According to SevenNet-l3i5 (machine-learned potential), tetragonal Ti2Ag (I4/mmm) (remark: without LO-TO splitting) has a highest zone-center phonon frequency of 271 cm⁻¹. At the DFT-PBEsol level, tetragonal AuPt2Zn (I-4m2) (-3% (001) biaxial strain, out-of-plane dimension fixed) shows a density of states within about 0.2 eV of the Fermi level of 0.613 states/eV per atom, a mean Fermi velocity of 4.113 10⁵ m/s, an energy relative to the unstrained cell of 41.27 meV/atom and a mean in-plane stress, positive in tension of -15.82 GPa. According to DD-RSH-CAM, γ-CsPbI3 (Pnma) has a calculated band gap of 3.8 eV. At the SevenNet-0 (machine-learned potential) level, cubic Ba4As (Pm-3m) shows a shear modulus (Hill average) of 7.11 GPa, a Young's modulus (Hill average) of 20.18 GPa, an elastic constant C11 of 50.84 GPa, an elastic constant C12 of 37.30 GPa, an elastic constant C44 of 7.34 GPa and a Poisson's ratio (Hill average) of 0.420. According to r²SCAN+rVV10, orthorhombic V5Ga (Cmmm) has a formation energy of -0.2 eV per atom. At the DFT-r2SCAN level, titanium nitride ((111) in-plane biaxial strain of -1.2%) shows a resistivity from phonons at 300 K (in the basal plane) of 15.02 μΩ cm, a resistivity from phonons at 300 K (along c) of 15.70 μΩ cm, an electron-phonon coupling constant λ of 0.723 and an electrons' mean free path at 300 K of 4.060 nm. Experiment gives unstrained TiN (fcc, Fm-3m) a resistivity of 21.7 μΩ cm (293 K). At the TM level, rhombohedral Cu3Co (R-3m) shows a density of states within about 0.2 eV of the Fermi level of 0.729 states/eV per atom, a mean Fermi velocity of 3.870 10⁵ m/s, a spin polarisation near the Fermi level of -53.61 % and a largest spin moment on one atom of 1.666 μB. At the OFR2 level, Sr2ScAlO6 (Fm-3m) shows a volume of 12 Å³ per atom. According to CAM-B3LYP, tetragonal AgBiF4 (I41/amd) ((001) in-plane biaxial strain of +0.8%) has a calculated band gap of 8.1 eV. According to DFT (LDA), orthorhombic Ba2SrSc (Pmmm) has a density of states within about 0.2 eV of the Fermi level of 1.321 states/eV per atom and a mean Fermi velocity of 2.451 10⁵ m/s. According to DFT-r2SCAN, tetragonal TiCr3Al2 (P4/mmm) (remark: doubtful) has a formation energy of -0.1 eV per atom. At the PET-MAD-S 1.6 (machine-learned potential) level, zinc selenide ((110) in-plane biaxial strain of +1%) shows an energy relative to the unstrained cell of 1.646 meV/atom and a mean in-plane stress, positive in tension of 1.162 GPa. At the DFT (LDA) level, CsCl-type CaPd (Pm-3m) shows a density of states within about 0.4 eV of the Fermi level of 0.366 states/eV per atom. At the DFT-PBEsol level, cubic AgPtCu4 (F-43m) shows a bulk modulus of 174 GPa. At the DFT (LDA) level, cubic Cs2VMnF6 (Fm-3m) (remark: doubtful: it includes the strain energy of another functional's geometry) shows a formation energy of -2.7 eV per atom. According to DFT-HSE06, monoclinic TlLiCd3O4 (Cm) (with the lattice vectors of CsLiCd3O4) (remark: without LO-TO splitting) has a highest zone-center phonon frequency of 515 cm⁻¹. According to r²SCAN+SOC, trigonal Mo4W5 (P-3m1) has a calculated band gap of 0.0 eV. At the DFT-PBEsol level, tetragonal zirconium dioxide (P42/nmc) (at 20 GPa) shows a shear modulus (Hill average) of 117.9 GPa, a Young's modulus (Hill average) of 311.3 GPa, an elastic constant C11 of 483.4 GPa, an elastic constant C12 of 308.6 GPa and an elastic constant C13 of 134.7 GPa. Experimentally, ZrO2 (monoclinic, P21/c) at ambient pressure has a shear modulus of 96 GPa (polycrystal, 298 K). Experimentally, ZrO2 (tetragonal, P42/nmc) at ambient pressure has a Young's modulus of 210 GPa (ceramic, Y2O3-stabilised (Y-TZP)). According to MACE-MPA-0+D3(BJ) (machine-learned potential), LuH2Br (R-3m) (remark: without LO-TO splitting) has a highest zone-center phonon frequency of 1296 cm⁻¹. According to PET-OMAD-S (machine-learned potential), trigonal TaV3C2N2 (P3m1) has a formation energy of -0.8 eV per atom. According to DFT-r2SCAN, orthorhombic CaY3 (Pmm2) has a formation energy of 0.1 eV per atom. According to DFT (LDA), monoclinic Rb4IrO4 (C2/m) has a largest spin moment on one atom of 1.538 μB. According to PET-OMat-S (machine-learned potential), trigonal BaPbWO6 (P312) (at 4 GPa) has a volume of 16 Å³ per atom. At the PET-MAD-S 1.6 (machine-learned potential) level, rhombohedral YCuAu4 (R3m) shows an elastic constant C44 of 32.38 GPa, a Poisson's ratio (Hill average) of 0.385, a longitudinal speed of sound in a polycrystal of 3.349 km/s, a transverse speed of sound in a polycrystal of 1.447 km/s and an elastic Debye temperature of 183.8 K.